Task: estimate the r2SCAN result for Hf₂Ni₆Pt (space group No. 12).
Answer: absorptive part of the interband relative permittivity at 0.5 eV 89, absorptive part of the interband relative permittivity at 0.75 eV 57, absorptive part of the interband relative permittivity at 1 eV 40, absorptive part of the interband relative permittivity at 1.25 eV 36, absorptive part of the interband relative permittivity at 1.5 eV 32 and absorptive part of the interband relative permittivity at 2 eV 23